DFT results

DFT-PBEsol run on Sn2GeC5 (space group Imm2) finished: volume = 13.6 Å³/atom
DFT-PBEsol run on Mg4PbP2As2 (space group P4/mmm) finished: formation energy = -0.21 eV/atom
hybrid DFT (HSE06) run on lithium aluminum disulfide (LiAlS2) (space group I-42d) finished: formation energy = -1.41 eV/atom
PBEsol+D3 run on LaAgIn2Al (space group I-4m2) finished: formation energy = -0.41 eV/atom
SevenNet-0 (machine-learned potential) run on LaGaB2O6 (space group R-3), on the lattice of YGaB2O6 finished: elastic constant C44 = 50.44 GPa, Poisson's ratio (Hill average) = 0.358, longitudinal speed of sound in a polycrystal = 6.980 km/s, transverse speed of sound in a polycrystal = 3.283 km/s, elastic Debye temperature = 503.2 K
PBEsol+SOC run on WCr2PtC (space group P4/mmm), +1% biaxial strain in the (001) plane finished: magnetic moment = 0.00 μB/atom
RPA@r2SCAN run on CrB3 (space group R-3m) finished: formation energy = -0.22 eV/atom
WC run on BaPd5 (space group F-43m) (remark: doubtful: it includes the strain energy of another functional's geometry) finished: formation energy = -0.15 eV/atom
DFT-PBEsol run on Sc3Ag2Si4 (space group C2/m) finished: density of states within about 0.2 eV of the Fermi level = 0.350 states/eV per atom
DFT (r2SCAN) run on LiZr4TiGe4 (space group P4/m) finished: formation energy = -0.78 eV/atom
PET-OMat-S (machine-learned potential) run on Ir2InB (space group Cmcm) finished: formation energy = -0.16 eV/atom
DFT-PBEsol run on yttrium monosulfide (YS) (space group F-43m) finished: theoretical band gap = 0.00 eV [experiment: YS (Fm-3m): band gap 0 eV (a metal, no gap)]